reactant complex of the gas-phase reaction Al(CH3CH(CH3)O)(CH3)2 + cyclo[OSiH2OSiH2] → Al(OSiH2OSiH2OCH(CH3)2)(CH3)2, singlet; second reactant: a molecular model of a siloxane ring of two Si; surface modeled: silica by ωB97M-V//ωB97X-D3(BJ) (remark: not checked against measurements) -> relative enthalpy ΔH at 298 K (isolated reactants taken as zero) -87.8 kJ/mol
4H-SiC, iron interstitial, net spin 3 μB at charge +1 and 2 μB at charge 0, in a metastable form at charge 0 by r2SCAN (remark: such values missed their lab check) -> E(q = +1, Req of q = 0) − E(q = +1, Req of q = +1) 0.51 eV, S (q = +1, from the q = 0 geometry) 12, accepting-mode phonon energy ħΩ for charge state +1, along the +1/0 configuration coordinate 36 meV, E(q = 0, Req of q = +1) − E(q = 0, Req of q = 0) 0.35 eV, S (q = 0, from the q = +1 geometry) 9.1, accepting-mode phonon energy ħΩ for charge state 0, along the +1/0 configuration coordinate 31 meV
amorphous InGaZnO4 of low density (5.53 g/cm³), O atom (bonded to 1 Ga and 2 Zn; to 2 Ga and 1 Zn without the defect; 3.73 Å from the defect) at an O vacancy (charge +2; the missing O was bonded to 2 In, 1 Ga and 1 Zn; nearest metals Ga at 2.2 Å, In at 2.3 Å, In at 2.6 Å, Zn at 3.7 Å and Zn at 3.7 Å) by HSE06 on r2SCAN geometries (remark: such values missed their lab check; a learned potential made the glass; includes a lasting rearrangement of the glass) -> ¹⁷O quadrupolar coupling constant C_Q 4.12 MHz
clean (0001) facet of Co, MoCl5 adsorbed on a full inhibitor layer of aniline (bound by aniline → C6H6N* + ½ H2; 2.0 per nm²), less one molecule per cell,, 1.47 nm² cell, gas at 10 Pa by transition-state theory on rev-vdW-DF2//r2SCAN+rVV10 (remark: not checked against measurements; its electronic state is in doubt; with estimated vibrations) -> log10 of the equilibrium fractional coverage by the intact molecule at 400 °C, ignoring reactions 0.0
scission of surface-bound NH2NH into surface-bound NH2 and NH on Ru(10-11) by rev-vdW-DF2 (remark: not checked against measurements) -> reaction energy with each species adsorbed separately -1.84 eV
cubic AlP, titanium-on-aluminum substitution, charge +1 by PBEsol -> onsite force constant Φii of the titanium atom along any direction 13.3 eV/Å²
a-Al2O3 with a surface OH coverage of 7.2 per nm², tetrakis(dimethylamido)hafnium adsorbed on a full inhibitor layer of acetylacetone (enol) (bound by Hacac + OH* → C5H7O2* + H2O; 3.6 per nm²), 1.11 nm² cell, gas at 10 Pa by transition-state theory on rev-vdW-DF2//r2SCAN+rVV10 (remark: not checked against measurements; one patch of a glass that a learned potential made; the slab has a lower form; with estimated vibrations) -> log10 of the equilibrium fractional coverage by the intact molecule at 250 °C, ignoring reactions -13.8
anatase TiO2 in I41/amd, Fe on Ti's site, charge 0, spin 2, about D2d symmetry by HSE06 -> spin population summed over all Fe atoms 3.60 electrons, spin population summed over all O atoms 0.31 electrons, spin population summed over all Ti atoms 0.09 electrons